Ga1 In1 O4 Zn1 in P2/m, zinc divacancy, with its cations ordered, in its lowest form at each charge by HSE06 hybrid DFT (remark: the pair may not be bound; an unsure charge correction; not checked against measurements) → pressure coefficient of the transition level's height above the valence band (-1/-3) -3 meV/GPa, pressure coefficient of the transition level's depth below the conduction band (-1/-3) 26 meV/GPa
amorphous SiO2 with 4.1 Si-CH3 per nm², etch step (*O)3Si(CH3) + HF(g) → (*O)3SiF + CH4(g) (HF replacing CH3), at a site where one Si atom starts bonded to O at 1.62, O at 1.64, O at 1.67, C at 1.85 Å, 1.45 nm² cell by HSE06-D3(BJ)//r2SCAN+rVV10 (remark: not checked against measurements; one patch of a glass that a learned potential made; one site of one small amorphous model) → adsorption energy before reaction (negative if bound) -0.40 eV
amorphous HfO2 with 6.7 OH per nm², C atom (bonded to 3 H and C) of intact adsorbed acetic acid, coverage 0.84 per nm² by HSE06 ΔSCF on r2SCAN+rVV10 geometries (remark: its lab check passed, but had no case like this; one small patch, and a learned potential made the glass) → core-level C 1s binding energy (from the vacuum level of the adsorbate-free surface, calibrated to one measured line) 290.78 eV
Ru(0001), with a quarter layer of O in hcp hollows (2×2), surface Ru atom (bonded to 9 Ru, and to O and C of the adsorbate; 1.2 Å below the adsorbate-free surface's top heavy atom; one of 2 alike) beside reacted RuCpEt(CO)2 (split into C7H5O2Ru (on Ru) and C2H5 (on Ru)), coverage 0.99 per nm² by r2SCAN+rVV10 (remark: other products may be lower) → shortest bond length Ru-Ru 2.56 Å, longest bond length Ru-Ru 2.75 Å, bond length Ru-O (to the adsorbate) 2.16 Å, bond length Ru-C (to the adsorbate) 2.24 Å